| compound | space group | measured | theory | calculated band-gap energy [eV] |
|---|---|---|---|---|
| ZrV2O7 | Pa-3 | optical gap 2.05 eV (ceramic, 298 K, UV-vis absorption) | DFT-r2SCAN | 2.98 |